1. YZn4 (Cmcm): DFT-r2SCAN ρλ figure of merit along the worst transport axis 15.0 ×10⁻¹⁶ Ω m²
2. PdAuGa₄ (No. 123): DFT-r2SCAN ρλ figure of merit along the worst transport axis 10.8 ×10⁻¹⁶ Ω m²
3. Y₂Pd₃Zn (No. 194): DFT-r2SCAN ρλ figure of merit along the worst transport axis 22.0 ×10⁻¹⁶ Ω m²
4. ZrCo₄Zn₈ (No. 139): DFT-r2SCAN ρλ figure of merit along the worst transport axis 26.3 ×10⁻¹⁶ Ω m², transport spin polarization P_t 21 %